CNTi2 (I41/amd), Os dopant on a C site (Os_C), atomically ordered alloy
functional: r2SCAN meta-GGA
net Bader charge of osmium: -1.34 e
magnetic moment on the Os atom: 0 μB
relaxation volume: 15.2 Å3
shortest Os-Ti interatomic distance: 2.31 angstrom